crystal	space group	method	remark	ΔE_mix vs. Cmcm LiH2OCl and Cmcm LiH2OBr [meV per atom]
Li4H8O4BrCl3	Pm	PBE+D2	doubtful: it includes the strain energy of another functional's geometry	2.680